DFT results

Task: estimate the PET-OMat-S (machine-learned potential) result for ScAuPd4 in F-43m.
Answer: lowest optical phonon at the zone centre (negative if imaginary) -41.49 cm⁻¹

Task: estimate the PET-OMat-S (machine-learned potential) result for TaMo2W3Al2 in C2.
Answer: lowest optical phonon at the zone centre (negative if imaginary) 99.67 cm⁻¹